Computed values

atomic N adlayer on Si-terminated NbSi₂(101̄2) (1.53 nm² cell) was studied in optB88-vdW//rev-vdW-DF2 (remark: not checked against measurements), where its adlayer formation energy per adsorbate at 0.7/nm², with gas-phase N₂ as the reference state equals -1.30 eV. Within transition-state theory on r2SCAN+rVV10, the reaction WF6 → WF5* + F* on bare Co(0001) (0.84 nm² cell, gas at 10 Pa) (remark: this method missed its lab check on sticking probabilities; a higher saddle may lie on the way; the product can fall back, so it assumes a further step that takes 1 s) is found to have a log10(r_net / s⁻¹) per site at 150 °C, competing reactions neglected of 1.8, a log10(r_net / s⁻¹) per site at 250 °C, competing reactions neglected of -1.0, a log10(r_net / s⁻¹) per site at 350 °C, competing reactions neglected of -2.9 and a log10(r_net / s⁻¹) per site at 450 °C, competing reactions neglected of -4.3. the reaction Al(N(CH3)2)3I* → Al(N(CH3)2)2I* + N(CH3)2* on Al/Sc-terminated Al3Sc(111) was studied in harmonic transition-state theory on r2SCAN+rVV10//rev-vdW-DF2 (remark: the same calculation in rev-vdW-DF2 missed its lab check on barriers), where its decadic logarithm of the forward rate coefficient in s⁻¹ at 200 °C equals 7.6, its decadic logarithm of the forward rate coefficient in s⁻¹ at 300 °C equals 8.7, its decadic logarithm of the forward rate coefficient in s⁻¹ at 400 °C equals 9.4 and its log10 of the site-normalized backward rate constant in s⁻¹ at unit coverages, 300 °C equals 5.6. Within PBEsol on r2SCAN+rVV10 geometries, a free-standing Hf₀.₅Zr₀.₅O₂ slab (parent phase: polar orthorhombic Pca21, orientation: (100), cation layers: 4) (polar axis c, Hf and Zr in alternate planes, with 2 H2O taken up on each face per 26 Å² cell) (remark: not checked against measurements; sensitive to the arrangement of H) is found to have a vacuum level difference between the polar faces (positive minus negative) of -0.34 eV. Within HSE, Si_Ca in fluorite CaF₂ (with the pure elements as reservoirs) (remark: not checked against measurements) is found to have a ΔHf (EF = E_VBM + Eg/2) of 4.09 eV, a stable charge state q at midgap EF of 2 e, an E_f(q = +2, EF = E_VBM) of -5.35 eV, an E_f(q = 0, EF = E_VBM) of 7.30 eV and an E_f(q = -1, EF = E_VBM) of 15.19 eV. Within optB88-vdW//rev-vdW-DF2, the bond scission of adsorbed CH₃C(O)CHC(CH₂)O that gives CH₃C(O)CHCCH₂* and O* on molybdenum (321) (remark: not checked against measurements) is found to have an energy change of the surface reaction, each species adsorbed on its own of -1.21 eV. a single Ir adatom at an A-type step on Ir(111) with Ag in every other edge site was studied in transition-state theory on PBEsol with r2SCAN+rVV10's prefactor (remark: the same calculation in r2SCAN+rVV10 missed its lab check on barriers; the adatom is metastable, as it's lower once it enters or rearranges the surface; the added element's arrangement is assumed), where its per-path rate constant for hopping along the foot of the step at 25 °C equals 1.9e-10 s⁻¹, its per-path rate constant for hopping along the foot of the step at 100 °C equals 5.5e-06 s⁻¹, its per-path rate constant for hopping along the foot of the step at 250 °C equals 0.70 s⁻¹ and its per-path rate constant for hopping along the foot of the step at 400 °C equals 470 s⁻¹. Within transition-state theory on optB88-vdW//r2SCAN+rVV10, the reaction O-H* + HfCp(NMe2)3 → O-Hf(C5H5)(NMe2)2* + HNMe2 (HfCp(NMe2)3 = (cyclopentadienyl)tris(dimethylamido)hafnium) at a full inhibitor layer of methanesulfonic acid (bound by MeSO3H + OH* → CH3SO3* + H2O; 3.4 per nm²), less one molecule per cell, on a-SiO₂ with an OH site density of 4.1 sites/nm² (1.45 nm² cell, gas at 10 Pa) (remark: not checked against measurements; an unconfirmed saddle; one patch of a glass that a learned potential made; the slab has a lower form; with estimated vibrations) is found to have an Arrhenius activation energy Ea with the adsorbed state as initial state, T = 250 °C of 0.50 eV, a log10[k(250 °C)/s⁻¹] for the adsorbed precursor state reacting of 4.5 and a base-10 logarithm of the reactive sticking coefficient, 250 °C of -5.6. Within r2SCAN on HSE06 geometries, v_Y in cubic Y₂O₃ (Ia3̄) (charge +2, spin 3/2, on the Y site with 6 O at a mean 2.28 Å, about C2 symmetry, nucleus: O with 3 Y at 2.17 to 2.23 Å, 3.13 Å from the atom with the most spin, mean of 2 alike) (remark: the state is in doubt; the ground state is unsure; in a test radical the isotropic part was over 25% off the all-electron value) is found to have an isotropic ¹⁷O HFCC of -5.03 MHz and a ¹⁷O anisotropic HFCC A_aniso (A∥ = A_iso + 2A_aniso) of -4.73 MHz. Within r2SCAN+rVV10 on r2SCAN geometries, cleavage fracture on a (100) plane decorated with Sn_Cu substitutional defects in Cu (Fm3̄m) (3.92 Sn per nm² or 1 per 4 primitive cells of the plane, neutral cell, cut between atomic planes 1.79 Å apart) (remark: the same calculation in r2SCAN missed its lab check) is found to have a change in relaxed work of separation per Sn atom (bulk-to-surface segregation energy, negative if embrittling) of -1.56 eV and a relative change in relaxed cleavage energy compared with the pristine crystal of -24.1 %. Within ωB97M-V//ωB97X-D3(BJ), the gas-phase dissociative ionization e⁻ + CH2SiMe3 → CH3Si(CH)(CH3)2⁺ (rearranged) + H + 2 e⁻ (parent molecule: trimethylsilylmethyl radical) (remark: not checked against measurements) is found to have a 0 K thermochemical threshold energy of 10.06 eV. An O atom (bonded to 1 In and 2 Ga; 3.25 Å from the defect) at an O vacancy (charge +2; the missing O was bonded to 1 Ga and 2 Zn; nearest metals Zn at 2.2 Å, Zn at 2.4 Å, Ga at 2.5 Å, Ga at 2.7 Å and Ga at 2.7 Å) in amorphous phase of InGaZnO₄ (270 K/ps quench) was studied in HSE06 on r2SCAN geometries (remark: such values missed their lab check; a learned potential made the glass; includes a lasting rearrangement of the glass), where its C_Q(¹⁷O) equals 4.05 MHz. an O vacancy with added 2 H near the interface of orthorhombic Hf0.5Zr0.5O2(100) on amorphous SiO2 (0.3 Å into the orthorhombic Hf0.5Zr0.5O2 from interface 1) was studied in r²SCAN (remark: one site in one model; not checked against measurements), where its passivation reaction energy (negative if exothermic) exchanging atoms with H2 molecules (Fermi level at mid-gap of orthorhombic Hf0.5Zr0.5O2) equals -0.39 eV. Within HSE06 on r2SCAN+rVV10 geometries, wz-AlN:Mg,Ti with 8.33% Mg and 8.33% Ti as percentages of all cation sites ((0001) film at 0% biaxial strain, one quasi-random Al40Mg4Ti4N48 cell, lowest unconstrained path found for polarization reversal in 48 formula units) (remark: not checked against measurements) is found to have a ferroelectric switching energy barrier of 76.2 meV per formula unit. An In atom (bonded to 6 O; 2.66 Å from the defect) at interstitial H (charge +1; as a hydroxyl; nearest metals Zn at 2.3 Å, Zn at 2.3 Å, Zn at 2.5 Å, In at 2.6 Å and In at 2.7 Å) in amorphous mixed oxide of indium, gallium and zinc in the atomic proportions 3:1:2 was studied in r²SCAN (remark: such values missed their lab check, which had only other elements; a learned potential made the glass), where its ¹¹⁵In NQCC (C_Q) equals -116 MHz and its quadrupolar asymmetry parameter ηQ equals 0.67. The reaction Hf(SCH3)2* + F* + CH3SH(g) → Hf(SCH3)3* + HF(g) at a top Hf atom (originally bonded to 6 F) on HfF₄(100) slab (1.52 nm² cell) was studied in RPBE//r2SCAN+rVV10 (remark: not checked against measurements; a state may be metastable), where its reaction energy of ligand uptake equals 1.46 eV. Within ωB97M-V//r2SCAN+rVV10, the reaction Zn(HCOO)* + F* → Zn vacancy + ZnF(HCOO)(g) at a top Zn atom (originally bonded to 4 F and 1 O) on fluorinated wurtzite ZnO(101̄0) with 11.9 F/nm² (1.34 nm² cell) (remark: not checked against measurements; the surface is metastable, as it has a lower form) is found to have a desorption energy (E_des) of the etch product of 2.74 eV. Within B2GP-PLYP-D3(BJ)//ωB97X-D3(BJ), the gas-phase dissociative electron attachment e⁻ + SiCl2(NHtBu) → SiCl2 + NHtBu⁻ (remark: not checked against measurements) is found to have a 0 K thermochemical threshold energy of 1.90 eV. a wurtzite Al₀.₆₇Sc₀.₃₃N(0001) capacitor with short-circuited Pt(111) electrodes (8 cation planes thick, ordered alloy with zigzag chains of the rarer cation, fcc Pt strained to fit the film, abrupt single-domain model, with Al in place of all the outermost cations at its top interface, at the top electrode) was studied in RPBE on r2SCAN+rVV10 geometries (remark: the same calculation in r2SCAN+rVV10 missed its lab check; includes any change in the interface's bonding), where its ΔφBn on switching P from pointing toward the electrode to pointing away from it equals 0.04 eV. the gas-phase dissociation WO2Cl⁺ → WOCl⁺ + O was studied in ωB97M-V//ωB97X-D3(BJ) (remark: not checked against measurements), where its dissociation energy (T = 0 K) equals 5.93 eV. α-MoSi₂ (I4/mmm) was studied in r2SCAN + spin-orbit coupling (remark: not checked against measurements), where its ballistic conductance per unit area across the (001) plane equals 0.120 ×10¹⁵ S/m², its ballistic conductance per unit area across the (100) plane equals 0.108 ×10¹⁵ S/m², its ballistic conductance per unit area across the (110) plane equals 0.113 ×10¹⁵ S/m², its ballistic conductance per unit area across the (101) plane equals 0.126 ×10¹⁵ S/m², its ballistic conductance per unit area across the (111) plane equals 0.121 ×10¹⁵ S/m² and its average Sharvin conductance per unit area over all plane orientations equals 0.127 ×10¹⁵ S/m². the gas-phase dissociative ionization e⁻ + ZnH2 → ZnH + H⁺ + 2 e⁻ was studied in B2GP-PLYP-D3(BJ)//ωB97X-D3(BJ) (remark: not checked against measurements), where its 0 K thermochemical threshold energy equals 16.83 eV. the vapor-phase elimination of atomic F from GeF(NH₂)₂ to give Ge(NH₂)₂ was studied in PBE0-D3(BJ)//ωB97X-D3(BJ) (remark: not checked against measurements), where its BDE(0 K) equals 3.27 eV. the reaction AlH3(N(CH3)3)* → AlH3* + N(CH3)3* on Al/Ni-terminated NiAl(110) precovered with 1.2 acac per nm² (1.64 nm² cell, acac: acetylacetonate) was studied in optB88-vdW//rev-vdW-DF2 (remark: the same calculation in rev-vdW-DF2 missed its lab check on clean surfaces' barriers; only an estimate, as no saddle converged), where its energy barrier for the surface reaction from the adsorbed initial state equals 0.72 eV and its transition-state energy relative to the gas-phase reactant equals -1.12 eV. Within r2SCAN+rVV10, a 6-atom Ti cluster on Ta(110) (unreacted with the surface) (remark: this method missed its lab check) is found to have an energy of the heaped or upright form less the flat-lying form of 1.57 eV. Within HSE06 (partly with r2SCAN force constants) + T-matrix and Boltzmann transport, Cuᵢ in cubic In₂O₃ (charge +1, no free-carrier scattering, 1e20 defects/cm³) (remark: the same calculation in r2SCAN missed its lab check on dopants that give free carriers; the defect's scattering is probably a little low) is found to have a κL reduction at room temperature of 38 % and an additional thermal resistivity at room temperature of 47 m K/kW. The etch step (*Si)2(*SiF)SiF + CF2(g) → (*Si)2SiF-CF2-*SiF (CF2 inserting into the Si-Si dimer bond) on F-Si(100) surface (2×1, 1 F on each dimer atom) (1.18 nm² cell) was studied in r2SCAN+rVV10 (remark: its k-points omit Γ, so the gap may be too wide), where its highest occupied orbital energy of the initial slab on the absolute vacuum scale equals -6.77 eV and its E_LUMO (slab, before reaction, vs. vacuum) equals -5.34 eV. rock-salt ZrP was studied in RPBE (remark: not checked against measurements), where its ρ₀λ figure of merit in the constant-mean-free-path approximation equals 9.66 ×10⁻¹⁶ Ω m². Within ωB97M-V//ωB97X-D3(BJ), gaseous GaH3(C2H4) (name: (ethylene)trihydridogallium) (remark: not checked against measurements) is found to have an ionisation energy (vertical) of 10.47 eV, an adiabatic IE with rearrangement upon ionization of 7.96 eV, an adiabatic EA of 0.48 eV and an anion VDE of 1.90 eV. a parallel bilayer of BN in Ab Bc stacking (at -1% biaxial strain, sites lettered from the bottom, anions in capitals) was studied in HSE06 on r2SCAN+rVV10 geometries (remark: not checked against measurements; the conduction edge is a shallow state that may depend on the vacuum's width), where its computed band-gap energy equals 5.72 eV. An O atom (bonded to 3 Ga at 1.88 to 1.99 Å) in amorphous Ga2O3 (defect-free, quenched sample 4) was studied in LAK on r2SCAN geometries (remark: such values missed their lab check; a learned potential made the glass), where its C_Q(¹⁷O) equals -5.10 MHz. Within PBEsol (partly with r2SCAN force constants) + T-matrix and Boltzmann transport, Ag_Si in zinc-blende SiC (neutral, 3 unpaired electrons) (remark: the same calculation in r2SCAN missed its lab check; leaves out scattering by the defect's spin or reorientation; may not be converged in the phonon mesh; from a small supercell, whose images affect the defect strongly) is found to have a κph (T = 300 K, n_def = 1 × 10¹⁷ cm⁻³) of 478 W/(m K), a kL (300 K, defect conc. 1e18 cm⁻³) of 453 W/(m K), a lattice thermal conductivity κl (300 K, 1e19 defects/cm³) of 366 W/(m K) and a 300 K lattice thermal conductivity at a defect density of 1E20 cm-3 of 188 W/(m K).